Formula, Case, Functional, Remark, Result
amorphous Si3N4 with 4.3 NH2 and 4.3 NH per nm², "surface N atom (bonded to H and Si, and to C of the adsorbate; 0.4 Å below the adsorbate-free surface's top heavy atom) beside reacted CO (inserted into a surface Si-N bond), coverage 0.86 per nm²", r²SCAN on r²SCAN+rVV10 geometries, "one small patch, and a learned potential made the glass; the surface is metastable, as it has a lower form; other products may be lower", "Bader atomic charge q(N) in the electronic ground state -1.60 e; Bader charge on N in the core-hole state, including the charge of the hole -1.37 e"
alpha-quartz silicon(IV) oxide, "N incorporated on the O sublattice complexed with S incorporated on the O sublattice, charge +1, atom: N with 1 S at 1.74 Å and 2 Si at 1.76 to 1.77 Å, part of the defect", DFT-r2SCAN, -, ground-state q_Bader(N) -1.76 e